ordered Si<sub>0.5</sub>Sn<sub>0.5</sub> (C2), neutral missing Sn atom (VSn) (site 3 of 3), in the tin-rich limit, using a cell of 30 atoms; r²SCAN+SOC (remark: doubtful: it includes the strain energy of another functional's geometry); energy of formation 2.26 eV
ordered Ga<sub>0.5</sub>Al<sub>0.5</sub>Te<sub>0.5</sub>Se<sub>0.5</sub> (P3m1), neutral Se on the Ga site (SeGa) (next to 1 Al and 3 Te), 48-atom cell, chemical potentials of the pure elements; r²SCAN+D3(BJ); energy of formation 1.80 eV
CaFe<sub>2</sub>SiP (I4mm), neutral Si on the Fe site (SiFe), 25-atom cell, chemical potentials of the pure elements; SevenNet-0 (machine-learned potential); energy of formation 0.59 eV
SnHfNb<sub>2</sub>S<sub>8</sub> (P2/m), neutral Sn on the Nb site (SnNb) (site 1 of 2), 24-atom cell, chemical potentials of the pure elements; r²SCAN+D3(BJ); energy of formation 2.01 eV